Calculated properties

Crystal	Space group	Theory	G$_{VRH}$ [GPa]	VRH Young's modulus [GPa]
monoclinic Mg$_{3}$AsBi	Pm	PET-MAD-S 1.6 (machine-learned potential)	24.60	61.30